First-principles data

At the GGA-PBEsol level, Sn2CdPbSb4 (No. 82) shows a lowest zone-centre optic mode frequency (negative when imaginary) of 16.41 cm-1.